Crystal  Symmetry  Case  Theory  Remark  Result
HfO2  Pca21  interstitial O, net spin 1 μB at charge -1 and 0 μB at charge -2  DD-r²SCAN  one charge is never the lowest (negative U); such barriers missed their lab check, and real ones can be far lower  Eb,n (classical, CC diagram, q = -1 before capture) 0.91 eV; Eb (Marcus), electron capture, q = -1 1.23 eV; Marcus activation energy for hole capture by the defect in charge state -2 0.04 eV
ordered Hf0.5Zr0.5O2  Pc  S substituting for O, O site, 2 Hf + 1 Zr neighbours at a mean 2.11 Å, net moment 1 μB at charge +3 and 0 μB at charge +2, metastable form at charge +2  r2SCAN meta-GGA  one charge is never the lowest (negative U); from an extrapolated curve; such barriers missed their lab check, and real ones can be far lower  Eb,n (classical, CC diagram, q = +3 before capture) 1.16 eV; Eb (Marcus), electron capture, q = +3 1.71 eV
B4 ZnO  -  As substituting for Zn, M_tot = 1 μ_B at q = +2, M_tot = 0 μ_B at q = +1  HISS  one charge is never the lowest (negative U); one vibration describes it poorly; from an extrapolated curve; such barriers missed their lab check, and real ones can be far lower  classical hole-capture energy barrier from the crossing of the configuration-coordinate curves, initial charge +1 0.00 eV
beta-Ga2O3  C2/m  Se substituting for O, on O bonded to 4 Ga at 2.01 Å on average, magnetization 1 μB per cell at charge +5 and 0 μB per cell at charge +4  HISS  it has rearranged away from the named sites; one charge is never the lowest (negative U); an unsure charge correction; the host also self-traps holes; such barriers missed their lab check, and real ones can be far lower  classical hole-capture energy barrier from the crossing of the configuration-coordinate curves, initial charge +4 0.02 eV; Marcus activation energy for hole capture by the defect in charge state +4 0.03 eV
α-Al2O3  R-3c  Na on Al's site, net spin 2 μB at charge +2 and 3 μB at charge +1, in a metastable form at charge +1  HISS  the spin is unsure; a lower electronic state was found; the carrier changes its orbital on the way; from an extrapolated curve; such barriers missed their lab check, and real ones can be far lower  Eb,n (classical, CC diagram, q = +2 before capture) 0.50 eV; Eb (Marcus), electron capture, q = +2 0.25 eV; classical hole-capture energy barrier from the crossing of the configuration-coordinate curves, initial charge +1 0.87 eV; Marcus activation energy for hole capture by the defect in charge state +1 1.02 eV
wurtzite AlN  P63mc  Tc on Al's site, net spin 0 μB at charge 0 and 1 μB at charge -1, in a metastable form at charge -1  HISS  from an extrapolated curve; such barriers missed their lab check, and real ones can be far lower  Eb,n (classical, CC diagram, q = 0 before capture) 0.38 eV
InGaZnO4  P2/m  Ga vacancy adjacent to Hf substituting for In, ordered cation arrangement, at the In site with 6 O nearest neighbours, mean distance 2.19 Å, net magnetization 1 μB in charge state +1 and 2 μB in charge state 0, metastable structure in charge state +1  HISS  may be a broken-symmetry spin state; one charge is never the lowest (negative U); the carrier changes its orbital on the way; from an extrapolated curve; such barriers missed their lab check, and real ones can be far lower  classical hole-capture energy barrier from the crossing of the configuration-coordinate curves, initial charge 0 0.02 eV
bixbyite In2O3  Ia-3  Cd substituting for In, on In bonded to 6 O at 2.19 Å on average, magnetization 1 μB per cell at charge 0 and 0 μB per cell at charge -1  HSE06 hybrid DFT  such barriers missed their lab check, and real ones can be far lower  Eb,n (classical, CC diagram, q = 0 before capture) 0.39 eV; Eb (Marcus), electron capture, q = 0 0.55 eV